Task: estimate the PBEsol result for Pt_5 cluster on the clean distorted cubic TaN(100) surface (most stable isomer not lying flat on the surface) (remark: a soft, vacancy-free slab, unlike the real crystal).
Answer: smallest Pt-Pt separation within the cluster 2.48 Å, shortest adsorbate–N(surface) distance 2.09 Å, cluster net charge from Bader analysis -1.88 e, net spin magnetisation of the cluster by Hirshfeld partitioning 0.0 μ_B and adhesion energy relative to the free cluster frozen in its supported geometry (positive = bound) 14.05 eV

Q: What does RPBE ΔSCF on r2SCAN+rVV10 geometries give for a Ru atom (bonded to 7 C, and to 2 Ru of the surface) of intact adsorbed tricarbonyl(1,3-cyclohexadiene)ruthenium on bare Ru(0001) (coverage 0.99 per nm²) (remark: its lab check passed, but had no case like this; at best metastable, as a reacted form is lower; less sure for a transition metal in a compound)?
A: The Ru 3d5/2 BE (vs. E_F, one-point calibration to experiment) is 280.58 eV and the Ru 3d5/2 relative binding energy (substrate line set to zero) is 0.59 eV.

Task: estimate the harmonic transition-state theory on RPBE//rev-vdW-DF2 result for the reaction Rh(CH2CHCH2)(CO)* → Rh(CH2CHCH2)* + CO* on Rh(211) (remark: the saddle is mainly another motion than the bond's breaking).
Answer: log10 of the forward rate coefficient in s⁻¹ at 200 °C 7.6, log10 of the forward rate coefficient in s⁻¹ at 300 °C 8.5, log10 of the forward rate coefficient in s⁻¹ at 400 °C 9.1 and 300 °C reverse rate constant per site at unit coverages, log10(k/s⁻¹) 7.2

Task: estimate the r2SCAN+rVV10 result for Zr(NMe2)4 adsorbed on hydroxylated anatase TiO2(001), with 4.7 terminal OH per nm² (coverage 0.78 × 10¹⁴ cm⁻², molecular state) (remark: the real surface's reconstruction is left out; at best metastable, as a reacted form is lower in r2SCAN+rVV10).
Answer: minimum Zr-O distance between adsorbate Zr and surface O 2.19 Å, minimum N-Ti distance between adsorbate N and surface Ti 2.12 Å, largest change in Zr-N bond length on adsorption 0.182 Å, largest change in C-N bond length on adsorption 0.030 Å and largest change in C-H bond length on adsorption -0.011 Å

Q: What does HSE06-D3(BJ)//r2SCAN+rVV10 give for the reaction Si2H6(g) → Si2H5* + H* (dissociative adsorption) at the two atoms of one dimer (bare Ge and bare Ge) on otherwise H-saturated Si(001)(2×1) (2.36 nm² surface cell) (remark: r2SCAN+rVV10 missed its lab check on barriers)?
A: The surface reaction barrier from the adsorbed reactant, E_act is 0.45 eV, the apparent barrier referenced to separated reactants is -0.14 eV, the ΔE‡_rev is 1.91 eV and the overall energy barrier (largest rise from any state to a later one) is 0.45 eV.

Q: What does harmonic transition-state theory on RPBE//rev-vdW-DF2 give for splitting of adsorbed CO into adsorbed carbon and adsorbed O on Si-terminated NiSi₂(111)?
A: The log10 of the forward rate coefficient in s⁻¹ at 200 °C is -6.3, the log10 of the forward rate coefficient in s⁻¹ at 300 °C is -3.1, the log10 of the forward rate coefficient in s⁻¹ at 400 °C is -0.9, the 300 °C reverse rate constant per site at unit coverages, log10(k/s⁻¹) is 3.6 and the log10 γ at 300 °C, γ = reaction probability per gas-surface collision is -19.2.

Task: estimate the r2SCAN ΔSCF result for an added Si atom (bonded to 4 O at 1.61 to 1.66 Å; 3.2 Å into the amorphous HfO2 from the electrode's outer plane) at Si on Hf's site (3.2 Å into the amorphous HfO2 from the electrode's outer plane) in a stack of amorphous HfO₂ capacitor with Ti₃AlC(001) electrodes (remark: atoms' shifts narrowly missed their lab check; one small model of the interface; the stack's own moments are left out; the oxide's binding energies are probably too high).
Answer: Si 2p BE (vs. E_F, calibrated to one measured line) 103.81 eV

Task: estimate the HISS result for O vacancy with 2 added H atoms near the amorphous HfO₂/amorphous InGaZn₄O₇ interface (a-InGaZn₄O₇ side of interface 1, d = 0.6 Å) (remark: one site in one model; shallow levels aren't counted; the passivant doesn't stay bonded at the defect; a nearby site is lower; a lower state of another sort isn't counted).
Answer: stable charge state q at E_F = E_V (amorphous InGaZn₄O₇) 4 e and q at E_F = E_CBM of amorphous InGaZn₄O₇ 2 e

Q: What does r2SCAN give for an O atom (bonded to 3 In and 1 Zn; to 2 In and 2 Zn without the defect; 3.80 Å from the defect) at interstitial H (charge -1; as a hydroxyl; nearest metals Zn at 2.4 Å, In at 2.6 Å, In at 2.8 Å, In at 2.9 Å and In at 3.1 Å) in In-Ga-Zn oxide (amorphous, 5:1:6 metal atomic ratio) (remark: such values missed their lab check; a learned potential made the glass; metals trap two of the electrons, and in HSE06 such forms are almost never as stable as charge +1; includes a lasting rearrangement of the glass)?
A: The ¹⁷O quadrupole coupling C_Q (eQV_zz/h) is 3.41 MHz and the EFG asymmetry parameter η is 0.39.

Task: estimate the HSE06 on r2SCAN geometries result for a Zn atom (neighbours O at 1.89, 1.95 and 1.99 Å; nearest metal Zn at 2.89 Å; 2.05 Å from the defect) at an O vacancy holding one H (charge 0; as H on metal; the missing O was bonded to 1 In, 1 Ga and 1 Zn; nearest metals In at 1.9 Å, Zn at 2.0 Å, Ga at 2.3 Å, In at 2.8 Å and In at 3.5 Å) in glassy InGaZnO₄ (remark: a learned potential made the glass; it may ionize in a larger cell; this form is never the stable one in HSE06).
Answer: atomic s spin population ρ_s in the PAW sphere 0.032 electrons, p-electron spin moment of the atom within its PAW sphere 0.029 electrons and d spin density integrated over the atom's PAW sphere 0.013 electrons

Q: What does transition-state theory on r2SCAN+rVV10 give for (dimethylamino)trimethylsilane adsorbed on H-terminated 4H-SiC(0001) (one H per surface Si atom) (0.98 nm² supercell) (remark: not checked against measurements; on the hexagonally stacked one of this polytype's two terraces)?
A: The log10 of the rate constant for non-dissociative desorption in s⁻¹ at 150 °C is 12.9.

Task: estimate the ωB97M-V//ωB97X-D3(BJ) result for gaseous GaMe(NHMe)⁺ (cation of: methyl(methylamido)gallium).
Answer: GS spin multiplicity 1